wurtzite GaN (space group P63mc), Ca on Ga's site next to Fe on Ga's site, charge +1, spin 5/2, about Cs symmetry, nucleus: Ga with 4 N at 1.94 to 1.97 Å, 3.17 Å from the atom with the most spin, mean of 2 alike by PBEsol on HSE06 geometries (remark: the ground state is unsure; not a gapped ground state in this method; the isotropic part lacks core polarization) → isotropic ⁶⁹Ga hyperfine coupling a 9.24 MHz, axial ⁶⁹Ga hyperfine coupling b (A∥ = a + 2b) 1.11 MHz
β-Ga2O3 (space group C2/m), substitutional Ta impurity at the Ga site (TaGa), charge +1, spin 1/2, on the Ga site with 6 O at a mean 2.00 Å, about Cs symmetry, nucleus: Ga with 4 O at 1.83 to 1.85 Å, 3.34 Å from the atom with the most spin, mean of 2 alike by PBEsol on HSE06 geometries (remark: sensitive to the k-mesh; rough, as it's sensitive to the k-mesh; the isotropic part lacks core polarization) → isotropic ⁶⁹Ga hyperfine coupling a 7.41 MHz, axial ⁶⁹Ga hyperfine coupling b (A∥ = a + 2b) 1.22 MHz
zinc-blende GaP (space group F-43m), N on P's site next to a vacancy of Ga, charge -2, spin 1/2, about C1 symmetry, nucleus: Ga with 4 P at 2.34 to 2.38 Å, 2.34 Å from the atom with the most spin by DD-PBE0 on HSE06 geometries (remark: the isotropic part lacks core polarization) → isotropic ⁶⁹Ga hyperfine coupling a -32.1 MHz, axial ⁶⁹Ga hyperfine coupling b (A∥ = a + 2b) 1.52 MHz
zinc-blende GaAs (space group F-43m), B on Ga's site next to interstitial H, charge 0, spin 1/2, about C3v symmetry, nucleus: Ga with 4 As at 2.45 Å, 6.59 Å from the atom with the most spin, mean of 3 alike by PBEsol on HSE06 geometries (remark: the isotropic part lacks core polarization) → isotropic ⁶⁹Ga hyperfine coupling a 29.7 MHz, axial ⁶⁹Ga hyperfine coupling b (A∥ = a + 2b) 1.24 MHz